Within r2SCAN with spin–orbit coupling, the Hf-Al compound Hf₂Al [I4/mcm] (structure optimized with r2SCAN) is found to have a mean Fermi velocity of 3.72 ×10⁵ m/s.

the Sr-Pt-Al compound SrPt₃Al₂ [P6/mmm] (structure optimized with r2SCAN) was studied in r2SCAN, where its mean Fermi velocity equals 10.3 ×10⁵ m/s.

fluorite-type ScH₂ (structure optimized with r2SCAN) was studied in LAK, where its mean Fermi velocity equals 6.30 ×10⁵ m/s.

anti-CdI2-type Ta₂C (structure optimized with r2SCAN) was studied in PBEsol, where its mean Fermi velocity equals 5.97 ×10⁵ m/s.